PBEsol run on rhombohedral Nb₂CN (R3̄m, no. 166) finished: lattice constant a = 3.124 Å, lattice constant c = 15.31 Å, density = 8.153 g/cm³, mean distance to the nearest neighbour = 2.185 Å, shortest distance between two atoms = 2.159 Å
SevenNet-0 (machine-learned potential) run on scheelite-type AgReO₄, neutral O vacancy (V_O), 24-atom cell, from the pure elements finished: defect formation energy = 3.31 eV